We ran TASK on the oxygen vacancy with an added hydrogen atom near the interface of orthorhombic Hf$_{0.5}$Zr$_{0.5}$O$_{2}$(100) deposited on amorphous Al$_{2}$O$_{3}$ (0.7 angstroms inside the Al$_{2}$O$_{3}$ (amorphous) from interface 1) (remark: one site in one model; a metastable level in HSE06; the passivant doesn't stay bonded at the defect; its depth differs with its charge; the same calculation in HSE06 missed its lab check) and found that its transition level above valence band of orthorhombic Hf0.5Zr0.5O2 (+3/+2) is 3.86 eV.
We ran TASK on H_i near the o-Hf$_{0.5}$Zr$_{0.5}$O$_{2}$(100)/a-SiO$_{2}$ interface (1.8 Å deep in the amorphous SiO$_{2}$ measured from interface #1, number of bonds: 1 to O for charge +1 e, 1 to Si for charge -1 e) (remark: one site in one model; the same calculation in HSE06 missed its lab check) and found that its transition level above valence band of orthorhombic Hf0.5Zr0.5O2 (+1/-1) is 2.95 eV.